Compound  Space group  System  Theory  Remark  Result
In2NiCo5  I4/mmm  -  PBEsol+DMFT  -  computed E_gap 0.00 eV
Au2AgPt3Mg6Ba3  Fmm2  -  HSEsol  doubtful: it includes the strain energy of another functional's geometry  ΔE_mix vs. I4mm BaMg2PtAu and I4mm BaMg2PtAg 0.099 meV/atom
PtRhSr6  P-31c  -  DFT-r2SCAN  -  lattice constant a 7.365 Å; lattice constant c 14.20 Å
cuprite Cu2O  -  (311)-oriented surface, 3.8 Å thick  DFT-PBEsol  -  specific surface energy 0.87 J/m²
GaAlCaBa2P4  Cm  -  DFT-r2SCAN  -  CBM effective mass 0.32 m_0
MnP-type WP  Pnma  Cd substituting for W, 1 in 16  DFT-r2SCAN  -  lattice constant a 5.781 Å; b-axis lattice constant 3.293 Å; lattice constant c 6.223 Å; mean distance between the dopant and its 6 nearest neighbours 2.602 Å; relative change in volume per atom 1.853 %
ordered In0.8Ga0.2As  Cm  Vac_In⁰ (site 4 of 4), simulation box of 30 atoms  DFT-r2SCAN  -  computed energy of the lowest unoccupied state relative to the highest occupied state 0.000 eV
Co2AlGe  P4/mmm  In substituting for Ge, 1 in 8  DFT-HSE06  -  spin polarization near the Fermi level 0.24 %; M_tot per cell 13.26 μ_B; maximum atom-resolved spin moment 1.072 μ_B
In2MnZr6  P-62m  -  DFT (LDA)  -  computed E_gap 0.00 eV
RhCsSe2  R3m  (11-20)-oriented surface, 7.8 Å thick  SCAN  -  ionization energy 3.25 eV
Ni3Sr2  P-3m1  (10-10)-oriented surface, 14.0 Å thick  r2SCAN+rVV10  -  work function 2.90 eV
Cd3SeTe2  Cc  Sb_Se, 1 out of 6  r2SCAN+D4  doubtful: the moment doesn't fit the electron count, so bands are partly filled on this k-mesh  M_tot per cell 0.782 μ_B; maximum atom-resolved spin moment 0.187 μ_B